First-principles data

Heusler InNi₂Zr in Fm3̄m
functional: r2SCAN meta-GGA
plasma energy: 4.2 eV
root mean square Fermi speed: 0.36 ×10⁶ m/s
coupling weighted logarithmic mean phonon energy: 11 meV
coupling weighted root mean square phonon energy: 13 meV
lambda times mean square phonon energy: 120 meV²
phonon energy below which half of lambda lies: 11 meV

Ag₂BaMgO₈V₂ in P3̄, p-type carriers
functional: HSE06 + SOC
Seebeck coefficient at 300 K (doping 1e+18 per cm³): 796 μV/K
Seebeck coefficient at 300 K (doping 1e+19 per cm³): 597 μV/K
Seebeck coefficient at 300 K (doping 1e+20 per cm³): 399 μV/K
Seebeck coefficient at 300 K (doping 1e+21 per cm³): 201 μV/K

NiTiY in P4/nmm
functional: r2SCAN meta-GGA
plasma energy: 3.3 eV
root mean square Fermi speed: 0.28 ×10⁶ m/s
coupling weighted logarithmic mean phonon energy: 15 meV
coupling weighted root mean square phonon energy: 19 meV
lambda times mean square phonon energy: 170 meV²
phonon energy below which half of lambda lies: 16 meV

AlCr₃S₈Zn₂ in R3̄m, T = 300 K
functional: r2SCAN meta-GGA
lattice thermal conductivity within one 100 nm grain (a): 7.6 W/(m K)
lattice thermal conductivity within one 100 nm grain (b): 7.6 W/(m K)
lattice thermal conductivity within one 100 nm grain (c): 7.0 W/(m K)